Computed values

the reaction RuCl* + H* → Ru* + HCl* on Ru(0001) by RPBE//rev-vdW-DF2 (remark: this method puts whole depositions too far uphill) => ΔE of reaction with adsorbates at infinite separation 2.00 eV
clean (111) facet of Cu, reaction HfI4 → HfI3* + I* at a full inhibitor layer of ethanol (bound by EtOH → C2H5O* + ½ H2; 4.7 per nm²), 1.48 nm² cell by optB88-vdW//r2SCAN+rVV10 (remark: not checked against measurements; a product has no bond to the surface, and might desorb; includes a rearrangement of the surface; the inhibitors move aside, over an unknown barrier) => final-state energy with products adsorbed, relative to reactants at infinite separation -2.48 eV
NiSi(010) surface step CNH(ad) → CN(ad) + H(ad) (Ni/Si-terminated, cell edges b < a < c) by r2SCAN+rVV10//rev-vdW-DF2 (remark: not checked against measurements) => ΔE of reaction with adsorbates at infinite separation -0.23 eV
(101)-oriented α-cristobalite SiO₂ with 4.9 single surface silanol groups per square nanometer, etch step (*O)2SnF2 + H2O(g) → (*O)SnF2(OH) + *OH (H2O breaking the Sn-O back bond; once the site has reacted with 1 HF; Sn in place of the reacting Si atom; the site also has a dative bond to *OH), 1.63 nm² cell by HSE06-D3(BJ)//r2SCAN+rVV10 (remark: not checked against measurements; other bonds change too) => ΔE_rxn (separated reactants → product, best site found) -0.40 eV
CH₃CHNHCH₃* dissociation to CH₃CNHCH₃* + H* at the (111) surface of rhodium by optB88-vdW//rev-vdW-DF2 (remark: not checked against measurements) => ΔE of reaction with adsorbates at infinite separation -0.09 eV
splitting of Al(CH₃)₂Cl₂* into Al(CH₃)Cl₂* and CH₃* on Al-terminated γ-TiAl(110) by optB88-vdW//rev-vdW-DF2 (remark: this method puts whole depositions too far uphill) => ΔE of reaction with adsorbates at infinite separation -0.11 eV
Cu2O(100) with 5.6 bridging OH per nm² (a model of copper's native oxide), reaction Ru(EtCp)2 → C14H17Ru* + H* (by C-H scission, and then H2O leaves to the gas; Ru(EtCp)2 = bis(ethylcyclopentadienyl)ruthenium) at a full inhibitor layer of (dimethylamino)trimethylsilane (bound by SiMe3(NMe2) + H* → SiC3H9* + C2H7N; 2.8 per nm²), 1.43 nm² cell by r2SCAN+rVV10 (remark: not checked against measurements; a surface atom is drawn up, over an unknown barrier) => final-state energy with products adsorbed, relative to reactants at infinite separation 1.59 eV, reaction energy from the separated reactants to the separated products 3.02 eV
clean Si(111)-2×2 with adatoms, reaction NH3(g) → NH2* + H* (dissociative adsorption; NH2 goes to the Si adatom and H to the Si rest atom) at an adatom and the nearest rest atom (bare Si and bare Si), 1.54 nm² cell by RPBE//r2SCAN+rVV10 (remark: not checked against measurements) => relative energy of the product (non-interacting reactants taken as zero) -1.60 eV
NiCl2(10-14), ligand transfer Cl* + Si(CH3)3(NMe2) → NMe2* + SiCl(CH3)3, which hands NMe2 to a top Ni atom (originally bonded to 5 Cl), 1.44 nm² cell by HSE06-D3(BJ)//r2SCAN+rVV10 (remark: not checked against measurements; its electronic state is in doubt) => reaction energy before product desorption, relative to the separated reactants 0.58 eV
reaction Mo((CH3)3CN)(NH)* → Mo((CH3)3CNH)N* on Mo/N-terminated β-Mo2N(001) by optB88-vdW//rev-vdW-DF2 (remark: this method puts whole depositions too far uphill; the program warned about an electronic state) => ΔE of reaction with adsorbates at infinite separation 0.64 eV
surface decomposition of CH₂NCH* to CH₂NC* + H* on the Si termination of NiSi₂(111) by rev-vdW-DF2 (remark: not checked against measurements; the surface itself rearranges) => ΔE of reaction with adsorbates at infinite separation 0.40 eV
decomposition of adsorbed SiHCH₃ to adsorbed CH₃ and adsorbed SiH on the Mo(110) surface by RPBE//rev-vdW-DF2 (remark: not checked against measurements) => ΔE of reaction with adsorbates at infinite separation 0.23 eV
SiH₃CH₃* dissociation to SiH₂CH₃* + H* at the (110) surface of tungsten by RPBE//rev-vdW-DF2 (remark: not checked against measurements) => ΔE of reaction with adsorbates at infinite separation -0.36 eV
a-Ta₂O₅, reaction Ta-O + H2O → Ta-OH + H-O of one molecule with one Ta-O bond, at one 2.06 Å bond picked for a low transition state, with the attacked Ta bonded to 5 O, and the leaving O to 2 Ta at an angle of 139° to the bond by r2SCAN on r2SCAN+rVV10 geometries (remark: the same calculation in r2SCAN+rVV10 missed its lab check on reaction energies; a learned potential made the glass; other bonds change too; the search is unsure in glasses with a metal; the attacked bond doesn't fully break) => energy of the product minus that of the free molecule plus the empty glass -0.31 eV
CHNH₂* → CHNH* + H* on Al/Ir-terminated IrAl(110) by rev-vdW-DF2 (remark: not checked against measurements) => ΔE of reaction with adsorbates at infinite separation -0.24 eV
the reaction CH3CHC* → CH2CHC* + H* on Ir(111) by r2SCAN+rVV10//rev-vdW-DF2 (remark: not checked against measurements) => ΔE of reaction with adsorbates at infinite separation -0.01 eV
the reaction Ta((CH3)3CN)* → Ta(CH3C(CH2)(CH3)N)* + H* on Si-terminated TaSi2(10-12) by r2SCAN+rVV10//rev-vdW-DF2 (remark: this method puts whole depositions too far uphill) => ΔE of reaction with adsorbates at infinite separation -0.05 eV
amorphous Al₂O₃ surface with an OH density of 7.2 nm⁻², reaction HfCp2Cl2 → Hf(C5H5)2Cl* + Cl* (HfCp2Cl2 = dichlorobis(cyclopentadienyl)hafnium), 1.11 nm² cell by r2SCAN+rVV10 (remark: not checked against measurements; one patch of a glass that a learned potential made; the product isn't quite the equation's; the slab has a lower form) => final-state energy with products adsorbed, relative to reactants at infinite separation -1.47 eV
reaction Ta((CH3)3CN)(N(CH3)2)(NH2)* → Ta((CH3)3CN)(N(CH3)2)(NH)* + H* on N-terminated ε-TaN(10-11) by optB88-vdW//rev-vdW-DF2 (remark: this method puts whole depositions too far uphill) => ΔE of reaction with adsorbates at infinite separation -1.01 eV
otherwise clean Si₀.₅Ge₀.₅(001)-(2×1) coherently strained to Si (−2.0% strain), reaction Cl* + H* → HCl(g) (recombinative desorption) at the two atoms of one dimer (Si-Cl and Si-H), 2.36 nm² cell by r2SCAN+rVV10 (remark: not checked against measurements; one random arrangement of the alloy) => reaction energy to the separated products 2.83 eV
reaction HfN* → Hf* + N* on Hf/N-terminated HfN(100) by RPBE//rev-vdW-DF2 (remark: this method puts whole depositions too far uphill; the program warned about an electronic state) => ΔE of reaction with adsorbates at infinite separation 3.06 eV
otherwise H-capped Ge(001)-(2×1) slab in which one B replaces the other atom of the first atom's dimer, reaction Cl* + H* → HCl(g) (recombinative desorption) at neighbouring atoms of two dimers in one row (Ge-Cl and Ge-H), no H on B, 2.56 nm² cell by HSE06-D3(BJ)//r2SCAN+rVV10 (remark: not checked against measurements) => reaction energy to the separated products 2.27 eV
amorphous SiC:H dielectric whose H atomic fraction is 42% (represented by Si₄₀C₄₄H₆₀), reaction Si-H + H2 → Si-H + H2 of one molecule with one Si-H bond, mean over 3 typical bonds by PBE0-D3(BJ) on r2SCAN+rVV10 geometries (remark: the same calculation in r2SCAN+rVV10 missed its lab check on reaction energies; the glass is a bond-switching model; an exchange, so it measures only a rearrangement of the glass) => reaction energy E_rxn (w.r.t. the isolated molecule and bare glass, by-product outgassed, negative if downhill) 0.00 eV
SiCl₂CH₂CHCH₂* → SiClCH₂CHCH₂* + Cl* on Co/Si-terminated CoSi(100) by rev-vdW-DF2 (remark: not checked against measurements) => ΔE of reaction with adsorbates at infinite separation -0.04 eV
elementary step Ta(C₂H₅)Cl₄* + * → TaCl₄* + C₂H₅* on Al-terminated Al₃Ta(110) by optB88-vdW//rev-vdW-DF2 (remark: this method puts whole depositions too far uphill; the program warned about an electronic state) => ΔE of reaction with adsorbates at infinite separation -0.88 eV
bare WC(0001), ending in W, reaction Ru(EtCp)2 → C14H17Ru* + H* (by C-H scission; Ru(EtCp)2 = bis(ethylcyclopentadienyl)ruthenium), 0.88 nm² cell by RPBE//r2SCAN+rVV10 (remark: not checked against measurements) => final-state energy with products adsorbed, relative to reactants at infinite separation -0.22 eV
elementary step *SiH₂Cl → *SiHCl + *H over Sc/Si-terminated ScSi(010) (lattice parameters ordered c < a < b) by optB88-vdW//rev-vdW-DF2 (remark: not checked against measurements) => ΔE of reaction with adsorbates at infinite separation 0.18 eV
(0001) surface of rhenium carrying 1.0 F per nm² on the terrace, etch step *ReF4 + *F → ReF5(g) (the Re is an adatom, and takes F from the terrace), 1.05 nm² cell by r2SCAN+rVV10 (remark: not checked against measurements; the open-shell product is less sure) => reaction energy to the separated products 4.24 eV, product desorption energy 3.64 eV, energy cost of releasing the gaseous product from its lowest adsorbed form found 4.01 eV
the reaction cyclo[CCHCHCHCHCH]* → cyclo[CCCHCHCHCH]* + H* on Si-terminated Mo3Si(110) by optB88-vdW//rev-vdW-DF2 (remark: not checked against measurements) => ΔE of reaction with adsorbates at infinite separation 0.41 eV
the reaction Ni(CH3N(CH3)CH2CHN(CH3)CH3)* → Ni* + CH3N(CH3)CH2CHN(CH3)CH3* on Al/Ni-terminated NiAl(110) by optB88-vdW//rev-vdW-DF2 (remark: this method puts whole depositions too far uphill) => ΔE of reaction with adsorbates at infinite separation 0.44 eV
amorphous HfO₂ surface with an OH density of 6.7 nm⁻², reaction O-[C4H12NSi]* + Hf(MeCp)2Me(OMe) → O-Hf(MeCp)2(OMe)* + [C4H12NSi]Me (Hf(MeCp)2Me(OMe) = methoxo(methyl)bis(methylcyclopentadienyl)hafnium) at a full inhibitor layer of bis(dimethylamino)dimethylsilane (bound by SiMe2(NMe2)2 + H* → SiC4H12N* + C2H7N; 1.7 per nm²), less one molecule per cell,, 1.19 nm² cell by r2SCAN+rVV10 (remark: not checked against measurements; one patch of a glass that a learned potential made; other bonds change too) => final-state energy with products adsorbed, relative to reactants at infinite separation -1.36 eV, reaction energy from the separated reactants to the separated products -0.31 eV
ALD surface step SiH₄* + Cl* → SiH₃* + HCl* on the Ni-terminated δ-Ni₂Si(100) slab (b < a < c convention) by optB88-vdW//rev-vdW-DF2 (remark: not checked against measurements) => ΔE of reaction with adsorbates at infinite separation 0.73 eV